DFT results

dehydroxylated α-quartz SiO2(0001) with a siloxane-bridge termination, band of the symmetric C-H stretch of CH3 bonded to Si (3 modes per cell) at the reacting site after the step SiMe3(NMe2) → SiMe3* + NMe2*, 1.4 nm² cell / r2SCAN+rVV10 (remark: such values missed their lab check in r2SCAN+rVV10; the product may have lower forms) / harmonic vibrational frequency (intensity-weighted average) 3021 cm-1 / anharmonic vibrational frequency in the Morse approximation 2894 cm-1 / harmonic frequency ω of the deuterated analog (D for H) 2171 cm-1
germanium (001) (clean, 2x1 reconstruction), band of the Ge-Si stretch of SiH2 bonded to C and Ge (one mode per cell) at the reacting site after the step SiH3CH3(g) → SiH2CH3* + H* (at the two atoms of one dimer (bare Ge and bare Ge)), 2.6 nm² cell / r2SCAN+rVV10 (remark: the product may have lower forms) / harmonic wavenumber 347 cm-1 / harmonic frequency ω of the deuterated analog (D for H) 332 cm-1
NH2/OH/NH-terminated amorphous Si2N2O (1.7, 3.4 and 3.4 groups/nm², respectively), band of the O-H stretch of OH bonded to Si (one mode per cell), 1.2 nm² cell / DFT-PBEsol (remark: such values missed their lab check in r2SCAN+rVV10; one small patch, and a learned potential made the glass) / harmonic wavenumber 3703 cm-1
monoclinic HfO2 in P21/c, La on Hf's site next to interstitial H, charge 0, C1 symmetry, local vibrational mode: the 2nd highest of 2, a bend or wag of H across its bond to O / DFT-r2SCAN / harmonic wavenumber 948 cm-1 / harmonic vibrational frequency with ¹⁸O substituted for ¹⁶O at an O site 0.98 Å from the defect H atom 945 cm-1
zinc-blende GaAs in F-43m, cubic, C_As–Ga_As, charge +1, Cs symmetry, local vibrational mode: the 2nd highest of 3 / DFT-r2SCAN (remark: the structure may be metastable in r2SCAN; the ground state's spin is unsure) / harmonic wavenumber 568 cm-1 / ω_harm (64-site cell, 1 k-point) 574 cm-1 / harmonic frequency with ¹³C substituted for ¹²C at the defect C atom 547 cm-1
amorphous Si3N4 with 4.3 NH2 and 4.3 NH per nm², band of the antisymmetric Si-N stretch of N bonded to Hf and three Si (the higher in wavenumber of 2 such; 2 modes per cell) at the reacting site after the step N-H* + HfCl4 → N-HfCl3* + HCl, 1.2 nm² cell / r2SCAN+rVV10 (remark: such values missed their lab check in r2SCAN+rVV10; one small patch, and a learned potential made the glass; the product may have lower forms) / harmonic vibrational frequency (intensity-weighted average) 874 cm-1
uncovered (110) face of molybdenum, band of the C-O stretch of O bonded to C and two Mo (the higher in wavenumber of 2 such; one mode per cell) at the reacting site after the step W(CO)6 → W(CO)5* + CO*, 1.1 nm² cell / rev-vdW-DF2 (remark: such values missed their lab check in r2SCAN+rVV10; the product may have lower forms) / harmonic wavenumber 1344 cm-1
argutite (GeO2), As_Ge–N_O, charge 0, Cs symmetry, local vibrational mode: the only one / DFT-r2SCAN (remark: its lab check passed, but had no case like this) / harmonic wavenumber 974 cm-1 / harmonic wavenumber after ¹⁴N → ¹⁵N isotopic substitution at the defect N atom 947 cm-1 / harmonic vibrational wavenumber after ¹⁶O → ¹⁸O isotopic substitution of one O atom near the defect 970 cm-1
GaN(10-10) with 1 ML NH2 atop surface Ga and 1 ML H atop surface N (one per site), band of the bend of NH bonded to three Ga (the lower in wavenumber of 2 such; one mode per cell) at the reacting site before the step N-H* + SiMe3(NMe2) → N-SiMe3* + HNMe2, 1.0 nm² cell / r2SCAN+rVV10 / harmonic wavenumber 992 cm-1 / harmonic frequency ω of the deuterated analog (D for H) 756 cm-1
amorphous InGaZnO4 with 6.9 OH per nm², band of the Ga-O stretch of OH bonded to Ga (one mode per cell) at the reacting site after the step O-SiH3* + H2O → O-SiH2(OH)* + H2 (earlier: SiH3(NiPr2) binds at O-H and loses NiPr2 as HNiPr2), 1.2 nm² cell / r2SCAN+rVV10 (remark: such values missed their lab check in r2SCAN+rVV10; one small patch, and a learned potential made the glass; the product may have lower forms) / harmonic wavenumber 609 cm-1 / harmonic frequency ω of the deuterated analog (D for H) 576 cm-1
AlN(10-10) with 1 ML OH atop surface Al and 1 ML H atop surface N (one per site), band of the antisymmetric Si-C stretch of CH3 bonded to Si (mixed with the rock of CH3 bonded to Si; 2 modes per cell) at the reacting site after the step O-H* + SiMe3(NMe2) → O-SiMe3* + HNMe2, 0.9 nm² cell / r2SCAN+rVV10 (remark: the product may have lower forms) / harmonic vibrational frequency (intensity-weighted average) 676 cm-1 / harmonic frequency ω of the deuterated analog (D for H) 547 cm-1
hydroxyl-covered (0001) face of alpha-Al2O3 with 15.3 bridged OH groups/nm², band of the O-H stretch of hydrogen-bonded OH bonded to two Al (the higher in wavenumber of 2 such; one mode per cell) at the reacting site after the step O-SiMe3* + AlMe3 → O-AlMe2* + SiMe4 (earlier: SiMe3(NMe2) binds at O-H and loses NMe2 as HNMe2), 1.4 nm² cell / r2SCAN+rVV10 (remark: such values missed their lab check in r2SCAN+rVV10; the product may have lower forms) / harmonic wavenumber 3835 cm-1 / harmonic frequency ω of the deuterated analog (D for H) 2791 cm-1